First-principles data

Q: What does r²SCAN give for intermetallic V4Fe5Zn (space group P4/mmm)?
A: The electric field gradient (EFG) Vzz at zinc nuclei is -1.45 ×10²¹ V/m², the Zn-site field-gradient asymmetry parameter is 0.00, the absolute value of the nuclear quadrupole coupling constant of zinc is 4.27 MHz and the maximum zinc nuclear quadrupole resonance (NQR) frequency is 1.28 MHz.

Task: estimate the r²SCAN result for intermetallic YScRh (space group P-62m).
Answer: distance between the nearest scandium and rhodium atoms 2.65 Å and distance between the nearest yttrium and rhodium atoms 2.89 Å

Q: What does r²SCAN give for intermetallic CaHfCu4Al2 (space group P-6m2)?
A: The distance between the nearest copper and aluminum atoms is 2.49 Å, the distance between the nearest hafnium and copper atoms is 2.61 Å and the distance between the nearest calcium and copper atoms is 2.94 Å.

Task: estimate the r²SCAN+rVV10 result for Ra4TeI5 (space group Immm).
Answer: radium 6d density of states at the Fermi energy per eV per radium atom 0.73, tellurium 5s density of states at the Fermi energy per eV per tellurium atom 0.008, tellurium 5p density of states at the Fermi energy per eV per tellurium atom 0.027 and iodine 5p density of states at the Fermi energy per eV per iodine atom 0.028